With r²SCAN, we obtain for RhYLa (space group P2_1/c, #14) an intensity reflection coefficient at 450 nm of 41 %, an intensity reflection coefficient at 550 nm of 47 %, an intensity reflection coefficient at 633 nm of 55 % and an intensity reflection coefficient at 650 nm of 55 %.

Calculations on Al7Ag4Ca3 (space group C2/m, #12) with r²SCAN yield an intensity reflection coefficient at 450 nm of 66 %, an intensity reflection coefficient at 550 nm of 66 %, an intensity reflection coefficient at 633 nm of 67 % and an intensity reflection coefficient at 650 nm of 67 %.